Computed values

An O atom (bonded to 1 Ga and 2 Zn; 3.46 Å from the defect) at an O vacancy holding one H (charge +1; as H on metal; the missing O was bonded to 1 In, 1 Ga and 1 Zn; nearest metals Zn at 1.9 Å, Ga at 2.0 Å, In at 2.2 Å, Ga at 2.6 Å and Ga at 2.9 Å) in amorphous InGaZnO₄ was studied in HSE06 on r²SCAN geometries (remark: such values missed their lab check; a learned potential made the glass; the sign means little, as η is near 1), where its ¹⁷O quadrupole coupling constant (C_Q) equals 3.68 MHz.